{"compound": "thermal ALD of Ir on Ir(100) from Ir(CH2CHCH2)(CO)3, then CH3OH", "system": "doses: 10 Pa for 2 s then 100 Pa for 10 s, with 5 s purges", "method": "a mean-field microkinetic model on r²SCAN+rVV10//rev-vdW-DF2 (worse than guessing on published processes)", "remark": "this model missed its lab check; the precursor already loosens a ligand as it lands; the model has no sink for the precursor's carbon, so any that stays limits growth; unlimited, CVD-like growth from an endless supply of gas, with solid C favoured", "net Ir growth per cycle at 300 °C [atoms/nm²]": 0.65, "net Ir growth per cycle at 400 °C [atoms/nm²]": 41}